Simulation summary

## ordered Mg0.25Zn0.75O (space group P3m1, No. 156), +1.6% biaxial strain in the (0001) plane
PBEsol+D3 results
CBM effective mass: 0.21 m₀